First-principles data

When K$_{2}$LaLuS$_{4}$ in C2/m is calculated with MACE-MPA-0 (machine-learned potential), the bulk modulus B is 39 GPa.
When sphalerite-type CdTe is calculated with r2SCAN, the bulk modulus B is 40 GPa. Experimentally, it has a bulk modulus of 42 GPa (zincblende).
When ScGa$_{2}$Al$_{2}$N$_{5}$ in C2/m is calculated with PET-OMat-S (machine-learned potential), the bulk modulus B is 218 GPa.
When CdBe$_{3}$S$_{2}$Se$_{2}$ in P3m1 (at 8 gigapascals) is calculated with PBE, the bulk modulus B is 99 GPa.